SrYCuSe2S (Cmcm), holes by r²SCAN+SOC -> Seebeck coefficient at 600 K and a carrier concentration of 1e+18 cm⁻³ 632 μV/K, Seebeck coefficient at 600 K and a carrier concentration of 1e+19 cm⁻³ 435 μV/K, Seebeck coefficient at 600 K and a carrier concentration of 1e+20 cm⁻³ 252 μV/K, Seebeck coefficient at 600 K and a carrier concentration of 1e+21 cm⁻³ 113 μV/K
Sr4GeN4 (P21/c) by r2SCAN -> Sr-projected ⟨ωph⟩ 136 1/cm, Ge-projected ⟨ωph⟩ 245 1/cm, N-projected ⟨ωph⟩ 399 1/cm
SrSiN2 (P21/c), at 300 K by r2SCAN -> a-axis κph within one 100 nm crystallite 2.7 W m⁻¹ K⁻¹, single-grain lattice thermal conductivity κl (b axis, 100 nm grain) 3.8 W m⁻¹ K⁻¹, phonon thermal conductivity in the c direction inside one 100 nm grain 4.7 W m⁻¹ K⁻¹
K4ZnAs2 (R-3m) by HSE06+SOC -> σa/τ (undoped, 900 K) 0.0025 ×10¹⁸ per Ω m s, undoped electrical conductivity over relaxation time along the c axis at 900 K 0.0027 ×10¹⁸ per Ω m s